## Ir3Ge7(110) [Im-3m] with a TiW(110) [Fd-3m] [bcc (110)] overlayer
r2SCAN+rVV10 results
work per unit area to separate the interface into two free surfaces: 3.72 J/m²
d_min (film–substrate): 2.51 Å
contact potential: 0.0934 eV

## Bi2Ru2O7(111) [Fd-3m] with a TiSi(001) [Pnma] overlayer
r2SCAN+rVV10 results
work per unit area to separate the interface into two free surfaces: 3.04 J/m²
d_min (film–substrate): 1.69 Å

## Bi4Si3O12(110) [I-43d] with a MgPd(110) [Pm-3m] overlayer
r2SCAN+rVV10 results
remark: this method failed a lab check: work of separation
work per unit area to separate the interface into two free surfaces: 1.29 J/m²

## P-3m1 AgScSe2(0001) on P42/mnm TiO2(110), fit 2
r2SCAN+rVV10 results
work per unit area to separate the interface into two free surfaces: 0.638 J/m²
d_min (film–substrate): 2.19 Å
interface dipole: -1.18 eV

## CaS(100) [Fm-3m] with a LaAsTe(100) [Pnma] overlayer, lattice match 2
r2SCAN+rVV10 results
work per unit area to separate the interface into two free surfaces: 0.643 J/m²
d_min (film–substrate): 2.79 Å
interface dipole: -0.332 eV

## CeO2(111) [Fm-3m] with a B4C(010) [Cm] overlayer
r2SCAN+rVV10 results
work per unit area to separate the interface into two free surfaces: 2.75 J/m²
d_min (film–substrate): 1.40 Å
interface dipole: 0.401 eV

## ZnSiN2(100) [Pna21] with a Ti3O(10-10) [P-31c] overlayer
r2SCAN+rVV10 results
remark: this method failed a lab check: work of separation
work per unit area to separate the interface into two free surfaces: 3.14 J/m²

## Mo3B2(100) [P4/mbm] with a TiSb2(110) [I4/mcm] overlayer
r2SCAN+rVV10 results
work per unit area to separate the interface into two free surfaces: 3.67 J/m²
d_min (film–substrate): 2.29 Å
contact potential: 0.945 eV

## K2Pt(110) [Fm-3m] with an Al(110) [Fm-3m] overlayer, lattice match 3
r2SCAN+rVV10 results
remark: this method failed a lab check: work of separation
work per unit area to separate the interface into two free surfaces: 1.65 J/m²

## Fm-3m Al(100) on Fm-3m CaS(100)
r2SCAN+rVV10 results
remark: this method failed a lab check: work of separation
work per unit area to separate the interface into two free surfaces: 0.580 J/m²

## Nb2C(100) [Pnma] with a Zr3AlN(001) [Cmcm] overlayer
r2SCAN+rVV10 results
work per unit area to separate the interface into two free surfaces: 3.61 J/m²
d_min (film–substrate): 2.02 Å
contact potential: 0.452 eV

## LiI(100) [Fm-3m] with an Au(111) [Fm-3m] overlayer
r2SCAN+rVV10 results
remark: this method failed a lab check: work of separation
work per unit area to separate the interface into two free surfaces: 0.485 J/m²

## MoSe2(0001) [P63/mmc] with a CoAsS(010) [Pca21] overlayer
r2SCAN+rVV10 results
work per unit area to separate the interface into two free surfaces: 0.339 J/m²
d_min (film–substrate): 3.26 Å
interface dipole: 0.0628 eV

## P21/c LaTaO4(100) on P42/mnm NiF2(100), fit 2
r2SCAN+rVV10 results
work per unit area to separate the interface into two free surfaces: 0.876 J/m²
d_min (film–substrate): 2.02 Å
interface dipole: -1.73 eV

## Li3P(0001) [P63/mmc] with an Ag(111) [Fm-3m] overlayer, lattice match 2
r2SCAN+rVV10 results
remark: this method failed a lab check: work of separation
work per unit area to separate the interface into two free surfaces: 0.833 J/m²

## I-42d CuGaSe2(101) on Fm-3m PbF2(110)
r2SCAN+rVV10 results
work per unit area to separate the interface into two free surfaces: 0.531 J/m²
d_min (film–substrate): 1.84 Å
interface dipole: 1.52 eV

## HoAuSn(110) [F-43m] with an Ag(110) [Fm-3m] overlayer, lattice match 2
r2SCAN+rVV10 results
remark: this method failed a lab check: work of separation
work per unit area to separate the interface into two free surfaces: 1.94 J/m²

## GaAs(110) [F-43m] with a Se(10-10) [P3121] overlayer
r2SCAN+rVV10 results
work per unit area to separate the interface into two free surfaces: 0.440 J/m²
d_min (film–substrate): 2.40 Å
interface dipole: -0.0819 eV

## Co(0001) [P63/mmc] with a Pt2Ge(10-10) [P-62m] overlayer
r2SCAN+rVV10 results
work per unit area to separate the interface into two free surfaces: 3.62 J/m²
d_min (film–substrate): 2.47 Å
contact potential: 0.0633 eV

## RuGa2(010) [Fddd] with a Nd(0001) [P63/mmc] overlayer
r2SCAN+rVV10 results
remark: this method failed a lab check: work of separation
work per unit area to separate the interface into two free surfaces: 2.98 J/m²

## Cmc21 MoP2(010) on Fm-3m Cu(100), fit 4
r2SCAN+rVV10 results
work per unit area to separate the interface into two free surfaces: 2.10 J/m²
d_min (film–substrate): 2.14 Å
contact potential: 0.427 eV

## WB2(0001) [P63/mmc] with a Mg(0001) [P63/mmc] overlayer
r2SCAN+rVV10 results
work per unit area to separate the interface into two free surfaces: 2.76 J/m²
d_min (film–substrate): 2.76 Å
contact potential: -1.04 eV

## InSe(0001) [P63/mmc] with a GeTe(100) [Fm-3m] overlayer, lattice match 2
r2SCAN+rVV10 results
work per unit area to separate the interface into two free surfaces: 0.284 J/m²
d_min (film–substrate): 3.54 Å
interface dipole: -0.0827 eV

## BaS(100) [Fm-3m] with a Na2S(110) [Fm-3m] overlayer
r2SCAN+rVV10 results
work per unit area to separate the interface into two free surfaces: 0.685 J/m²
d_min (film–substrate): 2.83 Å
interface dipole: 0.487 eV